r²SCAN predicts that a (100) slab of Nb2TiVO8 in Cmmm, no. 65 (thickness t = 9.9 Å) has a work function of 4.74 eV.

HISS gives a (101) slab of Pt5Zn4Ga in P4/mmm, no. 123 (thickness t = 11.2 Å) a work function of 4.81 eV.

HSE06 predicts that a (10-10) slab of Fe2PtNi in R-3m, no. 166 (thickness t = 6.0 Å) has a work function of 4.49 eV.

BLYP gives a (010) slab of TiWB2 in Pmc21, no. 26 (thickness t = 4.5 Å) a work function of 4.07 eV.

HSE12s gives a sheet of PtPdTe3S (remark: doubtful) a work function of 4.31 eV.

PBEsol predicts that a (100) slab of MoRu2Ni in Imm2, no. 44 (thickness t = 5.4 Å) has a work function of 4.54 eV.

r²SCAN gives the (11-20) surface of BaZn2Al in R3m (4.3 Å film) a work function of 3.21 eV.

r²SCAN+D3(BJ)-ATM gives the (11-20) surface of MgSc2Se in R-3m (3.6 Å film) a work function of 3.49 eV.

HSE06 predicts that a (100) slab of SrRuIrGa2 in I-4m2, no. 119 (thickness t = 12.7 Å) has a work function of 3.99 eV.

r²SCAN gives the (10-10) surface of MgSc2Hf in R-3m (9.2 Å film) a work function of 3.43 eV.

PBEsol gives a (010) slab of FeAs4 in C2/m, no. 12 (thickness t = 11.2 Å) a work function of 5.05 eV.

AM05 gives a (11-20) slab of BaPt2In in R-3m, no. 166 (thickness t = 9.3 Å) a work function of 3.13 eV.

HSE12s predicts that a (100) slab of Ba6CaMg in I4/mmm, no. 139 (thickness t = 15.9 Å) has a work function of 2.47 eV.

rev-vdW-DF2 gives a (11-20) slab of LaHg2 in P6/mmm, no. 191 (thickness t = 7.5 Å) a work function of 3.98 eV.

PBEsol predicts that a (100) film of Pd2Au3In2 (about 9 Å thick (on the ordered crystal's own axes)) has a work function of 4.68 eV.

HSE06 gives a (100) slab of ZrCo2P2 in I4/mmm, no. 139 (thickness t = 7.3 Å) (remark: doubtful) a work function of 4.36 eV.

HSE06 predicts that a (11-20) slab of V4ZnC2S in P-6m2, no. 187 (thickness t = 4.5 Å) has a work function of 4.42 eV.

r²SCAN predicts that a (110) film of CaYS2 (roughly 11 Å in thickness, corresponding to a {100} face of the cubic parent) (remark: doubtful) has a work function of 1.94 eV.

HSE06 gives a (100) slab of Pt7Ag4 in C2/m, no. 12 (thickness t = 8.9 Å) a work function of 4.64 eV.

r²SCAN gives a (10-11) slab of Cu7In6 in R-3m, no. 166 (thickness t = 4.4 Å) a work function of 4.26 eV.

N12 predicts that a (100) slab of YPtAg2 in I4/mmm, no. 139 (thickness t = 4.0 Å) has a work function of 3.07 eV.

HSE06 gives a (101) slab of Ru2CoAl3 in P4/mmm, no. 123 (thickness t = 13.9 Å) (remark: doubtful: the cells may be in different spin or electronic states, so their differences needn't come from the stated change) a work function of 4.05 eV.

HSE06 gives a (110) slab of VNi5 in C2/m, no. 12 (thickness t = 9.4 Å) a work function of 4.69 eV.

PBEsol predicts that a (11-20) slab of LaAuAs in P3m1, no. 156 (thickness t = 8.8 Å) has a work function of 4.14 eV.